Within r²SCAN, the (001) surface of Ba3Ag (space group Cmcm) (ending in Ba over BaAg) is found to have an azimuthally averaged tensile surface stress of 0.2 N/m.
Within r2SCAN with HSE06 band edges, the N vacancy in Si(CN2)2 (silicon dicarbodiimide) (space group Pn-3m) (host decomposition products as atomic reservoirs) (remark: The perfect crystal gains by a distortion that a defect or a carrier set off in another calculation, so it is probably unstable at 0 K, and these numbers are for the undistorted form; From another starting structure this defect rearranged the whole cell, so a lower form exists, its energies are upper limits, and its levels may be wrong) is found to have an energy of formation for net charge +1 with the electron chemical potential at the VBM of -0.02 eV, an energy of formation for net charge 0 with the electron chemical potential at the VBM of 2.88 eV and an energy of formation for net charge -1 with the electron chemical potential at the VBM of 7.03 eV.
Within HSE06, a Ba interstitial in Ba5Si2N6 (space group P212121) (remark: further charges may be stable) is found to have a double donor level (+2/+1) above Ev of 1.97 eV, a double donor level (+2/+1) below Ec of 0.50 eV, a donor level (+1/0) above Ev of 2.32 eV and a donor ionization energy (+1/0) of 0.16 eV.
Within r²SCAN, a dilute Si solute in Sr2RhO4 (space group I4/mmm) (remark: it replaces Rh) is found to have a ΔH_sol at saturation of 1.65 eV and a volume change ΔV of -10.9 Å³ per solute atom.
Within HSE06, Ni hopping between interstitial positions in cuprite copper(I) oxide (space group Pn-3m) (+1 charge state, unpaired electrons: 1) is found to have an energy barrier for three-dimensional migration of 0.34 eV.
Within r²SCAN, the (110) surface of HfV2 (space group I4122) (ending in half a plane of Hf over 2 V) is found to have an azimuthally averaged tensile surface stress of 0.5 N/m.
Within r²SCAN, the Hf2In(101) surface (space group I4/mmm) (terminated by Hf over In) is found to have an E_vac − EF of 3.38 eV.
Within HSE06, Sn on In's site next to a vacancy of In in InGaZnO4 (space group P2/m) (an ordered alloy) (remark: the host may rearrange around Sn_In–v_In(+1)) is found to have a transition level (+1/-1) above Ev of 1.00 eV and a transition level (+1/-1) below Ec of 1.98 eV.
Within HSE06, a Br substitutional on Se in InSbSe (space group Cm) (2a site at (0.89, 0, 0.22)) (remark: further charges may be stable) is found to have a transition level (+1/-1) above Ev of 1.39 eV and a transition level (+1/-1) below Ec of 0.12 eV.
A Zn interstitial in monoclinic zirconium dioxide (space group P21/c) was studied in r2SCAN with HSE06 band edges (remark: further charges may be stable), where its photoluminescence linewidth at room temperature for recombination of a valence-band hole with the defect in charge state 0 equals 0.65 eV.
P on O's site in wurtzite ZnO (space group P63mc) was studied in r2SCAN with HSE06 band edges, where its unpaired-spin count for q = +3 equals 0.00, its unpaired-spin count for q = +1 equals 0.00, its unpaired-spin count for q = 0 equals 1 and its unpaired-spin count for q = -1 equals 0.00.
Within r2SCAN with HSE06 band edges, interstitial Au in α-quartz SiO2 (space group P3221) (remark: further charges may be stable) is found to have an unpaired-spin count for q = +2 of 1, an unpaired-spin count for q = +1 of 0.00 and an unpaired-spin count for q = -1 of 0.00.
Within HSE06, Zn-vacancy-assisted migration of Zn-site Si in zinc-blende ZnTe (space group F-43m) (neutral) is found to have an energy barrier for three-dimensional migration of 2.07 eV and an energy of the highest-lying transition state in which the impurity atom moves of 2.07 eV.
Sb migration by the interstitial mechanism in SiC (3C, charge +3) was studied in RPA+ on HSE06's orbitals (remark: r2SCAN's barrier changed by -0.59 eV from the smaller supercell to the larger, so it may not be converged in the cell's size; In r2SCAN a form with the displaced host atom further from the guest, or the host further rearranged, lies up to 0.5 eV below the lowest compact form; this method missed its lab check), where its migration barrier in all three dimensions equals 3.41 eV.
Within r2SCAN+rVV10 with HSE06 band edges, an In-on-Sb antisite defect in zinc-blende indium(III) antimonide (space group F-43m) (at the allowed chemical potentials that minimize its formation energy) (remark: further charges may be stable) is found to have an energy of formation for net charge 0 with the electron chemical potential at the VBM of 1.43 eV, an energy of formation for net charge -1 with the electron chemical potential at the VBM of 1.50 eV and an energy of formation for net charge -2 with the electron chemical potential at the VBM of 2.08 eV.
Within r²SCAN, the ErNi4Au(111) surface (space group F-43m) (terminated by Au over Ni and, on the other side, terminated by 3 Ni over Er) is found to have an average surface energy of 1.88 J m⁻² and a half the trace of the mean surface stress tensor (tensile positive) of 1.0 N/m.
A defect pair of a C substitutional on O and a Lu substitutional on Hf in m-hafnia was studied in HSE06, where its association energy for C(O)^{••••} + Lu(Hf)′ -> (C(O)-Lu(Hf))^{•••} (positive means attraction) equals 1.09 eV, its association energy for C(O)^{•••} + Lu(Hf)′ -> (C(O)-Lu(Hf))^{••} (positive means attraction) equals 1.07 eV, its association energy for C(O)^{•} + Lu(Hf)′ -> (C(O)-Lu(Hf))^{×} (positive means attraction) equals 0.53 eV and its association energy for C(O)′′ + Lu(Hf)′ -> (C(O)-Lu(Hf))′′′ (positive means attraction) equals -0.88 eV.
the half-Heusler ThRhSb(100) surface (terminated by half a layer of Rh over ThSb, from the bulk band edges) was studied in HSE06, where its VBM depth below vacuum equals 4.08 eV.
Within r²SCAN, the (110) surface of InNbF6 (space group Fm-3m) (ending in 2 F over InNbF2) is found to have an outward displacement of the outermost F atoms relative to the slab centre of -0.21 angstrom.
the ordered Ge0.3125Si0.6875(010) surface (space group P1) (terminated by Si over Ge, Si, Si and Ge, from the bulk band edges) was studied in r²SCAN, where its electron affinity (EA) equals 3.87 eV.
the TaCr2(10-11) surface (space group P63/mmc) (terminated by Ta over 2 Cr) was studied in r²SCAN, where its E_vac − EF equals 4.38 eV.
Within r²SCAN, the (10-4) surface of In4Sn3O12 (space group P1) (ending in 3 O over O, from the bulk band edges) is found to have an electron affinity (EA) of 5.53 eV.
A Ca-on-Ti antisite defect in Ca2Ti3O8 (space group C2/m) (Wyckoff position 4h (0, 0.27, 0.5)) was studied in r2SCAN with HSE06 band edges (remark: further charges may be stable), where its double acceptor level (-1/-2) above Ev equals 1.17 eV and its double acceptor level (-1/-2) below Ec equals 3.25 eV.
the Ba2AlS4(100) surface (space group P-1) (terminated by S over AlS) was studied in r2SCAN+rVV10, where its outward displacement of the outermost S atoms relative to the slab centre equals -0.06 angstrom.